Computed values

With mBEEF, we obtain for La2 Li1 O6 Ta1 (space group R-3, #148) a harmonic average of the effective mass of holes over crystal directions of 1.430 m0.